{"compound": "AlAsInSb", "space_group": "#160", "system": "Ge replacing Al (GeAl), 1 in every 7 substituted", "method": "SevenNet-l3i5 (machine-learned potential)", "substitution energy E_sub [eV]": 1.04}
{"compound": "Ge2SnYb2", "space_group": "#127", "system": "Si replacing Ge (SiGe), 1 in every 12 substituted", "method": "r²SCAN", "substitution energy E_sub [eV]": 0.23}
{"compound": "ordered Cd0.5Hg0.5S", "space_group": "#122", "system": "Zn replacing Cd (ZnCd), 1 in every 8 substituted", "method": "GGA-PBEsol", "substitution energy E_sub [eV]": -0.28}
{"compound": "ordered In0.375Ga0.625As", "space_group": "#6", "system": "Cd replacing In (CdIn) (site 1 of 3), 1 in every 6 substituted", "method": "LDA", "remark": "doubtful: it includes the strain energy of another functional's geometry", "substitution energy E_sub [eV]": 0.87}
{"compound": "Ag3SiTe4", "space_group": "#121", "system": "Al replacing Si (AlSi), 1 in every 5 substituted", "method": "GGA-PBEsol", "substitution energy E_sub [eV]": -0.62}
{"compound": "Fe3Mn", "space_group": "#194", "system": "Cr replacing Fe (CrFe), 1 in every 18 substituted", "method": "r²SCAN", "remark": "doubtful: the cells may differ in a second way, such as a distortion that only some of them made, so their differences needn't come from the stated change", "substitution energy E_sub [eV]": -0.20}
{"compound": "CHf6N6Zr", "space_group": "#8", "system": "O replacing N (ON) (site 2 of 6), 1 in every 18 substituted", "method": "HSE", "substitution energy E_sub [eV]": -0.90}
{"compound": "NbMo3S4Se4", "space_group": "Pmm2", "system": "Te substituting for Se (next to 3 Mo), 1 in 8", "method": "MS-PBEl", "remark": "doubtful: it includes the strain energy of another functional's geometry", "substitution energy E_sub [eV]": 0.49}
{"compound": "BeHgGeSe4", "space_group": "I-4", "system": "Al substituting for Ge, 1 in 5", "method": "MS-B86bl", "remark": "doubtful: it includes the strain energy of another functional's geometry", "substitution energy E_sub [eV]": -0.50}
{"compound": "CMoTi", "space_group": "#160", "system": "B replacing C (BC) (site 2 of 2), 1 in every 8 substituted", "method": "GGA-PBEsol", "substitution energy E_sub [eV]": 0.67}
{"compound": "SSeSn", "space_group": "#216", "system": "Br replacing S (BrS), 1 in every 16 substituted", "method": "r²SCAN", "remark": "doubtful", "substitution energy E_sub [eV]": -0.37}
{"compound": "Pt2S5Se3Sn2", "space_group": "#156", "system": "Al replacing Pt (AlPt) (next to 6 S), 1 in every 6 substituted", "method": "SevenNet-l3i5+D3(BJ) (machine-learned potential)", "substitution energy E_sub [eV]": -1.42}
{"compound": "AgAu2", "space_group": "#70", "system": "Mg replacing Ag (MgAg), 1 in every 8 substituted", "method": "BLYP", "remark": "doubtful: it includes the strain energy of another functional's geometry", "substitution energy E_sub [eV]": -1.64}
{"compound": "fluorite-type PtSn2", "space_group": "Fm-3m", "system": "V substituting for Pt, 1 in 8", "method": "LDA", "remark": "doubtful", "substitution energy E_sub [eV]": 2.03}
{"compound": "AuCo2Sn4", "space_group": "#166", "system": "Ni replacing Co (NiCo), 1 in every 8 substituted", "method": "GGA-PBEsol", "substitution energy E_sub [eV]": -0.47}
{"compound": "orthorhombic perovskite scandium orthoaluminate", "system": "Rh replacing Sc (RhSc), 1 in every 8 substituted", "method": "SevenNet-l3i5+D3(BJ) (machine-learned potential)", "substitution energy E_sub [eV]": 8.48}
{"compound": "skippenite (Bi2Se2Te)", "space_group": "#166", "system": "S replacing Se (SSe), 1 in every 14 substituted", "method": "LDA", "substitution energy E_sub [eV]": -0.03}
{"compound": "BiY5Zn2", "space_group": "#140", "system": "Pd replacing Zn (PdZn), 1 in every 8 substituted", "method": "r²SCAN+SOC", "remark": "doubtful: it includes the strain energy of another functional's geometry", "substitution energy E_sub [eV]": -1.06}
{"compound": "ScHf4N5", "space_group": "C2/m", "system": "P substituting for N (site 1 of 3), 1 in 15", "method": "MACE-MPA-0 (machine-learned potential)", "substitution energy E_sub [eV]": 2.39}
{"compound": "strontium tungsten oxide", "space_group": "#15", "system": "vanadium replacing Sr, 1 in every 4 substituted", "method": "r²SCAN", "substitution energy E_sub [eV]": 4.55}
{"compound": "Ti2Pt2SSe7", "space_group": "P3m1", "system": "Te substituting for Se (site 6 of 7), 1 in 21", "method": "r²SCAN+D3(BJ)", "substitution energy E_sub [eV]": 0.70}
{"compound": "Sr2RhPtN", "space_group": "P4/mmm", "system": "O substituting for N, 1 in 6", "method": "GAM", "remark": "doubtful: it includes the strain energy of another functional's geometry", "substitution energy E_sub [eV]": -2.80}
{"compound": "ordered ZnS0.5Se0.5", "space_group": "#6", "system": "P replacing Se (PSe) (site 2 of 4), 1 in every 8 substituted", "method": "AM05", "remark": "doubtful: it includes the strain energy of another functional's geometry", "substitution energy E_sub [eV]": 2.00}
{"compound": "dihafnium sulfide", "space_group": "#194", "system": "Y replacing Hf (YHf), 1 in every 16 substituted", "method": "GGA-PBEsol", "substitution energy E_sub [eV]": 0.10}